Simulation summary

HF with trifluoroacetic acid, 210 °C, 10000 Pa by PBE-D3 (remark: the pressure is the additive's, beside 1,000 Pa of HF) → helper-mediated fraction of the overall rate on nitride 0.98, TS energy of the additive-assisted pathway on oxide 0.03 eV, log₁₀(nitride etch rate, nm/min) 1.12, log₁₀ of the nitride selectivity S_nitride 5.29